Calculated properties

r2SCAN+rVV10 shifted to the HSE06 gap predicts that Cl10 Cs4 O1 Os2 [No. 61] has an index of refraction for a-polarized light (589 nm) of 3.38, a RI at 589 nm (along b) of 4.03 and an index of refraction along c at a wavelength of 589 nm of 2.74.
r2SCAN+rVV10 shifted to the HSE06 gap gives Br4 Cs2 Hg1 [No. 14] a RI at 589 nm (14° from the c axis) of 1.85, a principal refractive index at 589 nm (41° from a) of 1.86 and a RI at 589 nm (along b) of 1.89.
r2SCAN shifted to the HSE06 gap predicts that YSiSe3 [P21/c] has a n(589 nm) nearly ⊥ bc of 2.87, a RI at 589 nm (along b) of 2.89 and a RI at 589 nm (5° from the c axis) of 2.91.
r2SCAN+rVV10 shifted to the HSE06 gap gives Ag1 Br3 K1 Li1 [No. 11] a principal refractive index at 589 nm (38° from a) of 1.83, a RI at 589 nm (20° from the c axis) of 1.85 and a RI at 589 nm (along b) of 1.86.